First-principles data

When a free-standing [110] NW (diameter 1.35 nm) of CoSi (P213) (84 atoms per unit cell, composition Co42Si42) is calculated with RPBE on rescaled r2SCAN geometries, the density of states at the Fermi level is 0.564 states/(eV atom). We ran DFT-PBEsol on a free-standing 0.73 nm diameter [100] nanowire of Ni (Fm-3m) (14 atoms per repeat) (remark: a lower magnetic state may have been missed) and found that its density of states at the Fermi level is 2.02 states/(eV atom). When a freestanding (11-20) thin film (t = 0.68 nm) of Ru (P63/mmc) (5-atomic-layer slab, ordered Cl adsorption on the top side at a coverage of 5 × 10¹⁴ atoms/cm²) is calculated with DFT-r2SCAN (remark: magnetic here, unlike the bulk, perhaps spuriously; functionals differ widely on its moments), the Fermi-level DOS normalized per conductor atom is 1.15 states/(eV atom). When Sn randomly substituted for Al in RuAl (Pm-3m) (Al-site fraction 24%, overall site fraction 11.8/100) is calculated with LDA on PBEsol geometries, the density of states at the Fermi level is 0.79 states/(eV atom). We ran RPBE on rescaled r2SCAN geometries on a free-standing [100] NW (diameter 0.47 nm) of Al3Hf (I4/mmm) (D0₂₂ structure, 4 atoms per repeat, Al3Hf) (remark: functionals differ widely on its moments; another spin state competes) and found that its density of states at the Fermi level is 1.62 states/(eV atom). We ran LDA on PBEsol geometries on P randomly substituted for Al in Al3Sc (Pm-3m) (Al-site fraction 8%, overall site fraction 5.8/100) and found that its density of states at the Fermi level is 0.37 states/(eV atom). We ran r2SCAN on PBEsol geometries on F randomly substituted for Al in Al (Fm-3m) (12.0 defects per 100 lattice sites) (remark: the lattice partly rebuilt itself on relaxing) and found that its density of states at the Fermi level is 0.34 states/(eV atom). When a free-standing 0.43 nm diameter [100] nanowire of TaN (Fm-3m) (6 atoms per repeat, as Ta3N3) is calculated with PBEsol on rescaled r2SCAN geometries, the density of states at the Fermi level is 0.869 states/(eV atom). When a free-standing [110] NW (diameter 0.77 nm) of Ru2Al3 (I4/mmm) (15 atoms per unit cell, composition Al9Ru6) is calculated with PBEsol on rescaled r2SCAN geometries, the density of states at the Fermi level is 0.473 states/(eV atom). When a free-standing [0001] NW (diameter 1.02 nm) of Ta2N (P-3m1) (30 atoms per unit cell, composition Ta20N10) is calculated with RPBE on rescaled r2SCAN geometries (remark: functionals differ widely on its moments; another spin state competes), the density of states at the Fermi level is 0.695 states/(eV atom). When Ni randomly substituted for Mo in Mo (Im-3m) (12.0 defects per 100 lattice sites) is calculated with DFT-PBEsol, the density of states at the Fermi level is 0.80 states/(eV atom). We ran r2SCAN on PBEsol geometries on Cu randomly substituted for Ir in Ir (Fm-3m) (5.8 defects per 100 lattice sites) and found that its density of states at the Fermi level is 0.87 states/(eV atom). We ran RPBE on rescaled r2SCAN geometries on a free-standing 0.87 nm thick (0001) film of TaSi2 (P6222) (4 atomic layers) and found that its density of states at the Fermi level is 0.725 states/(eV atom).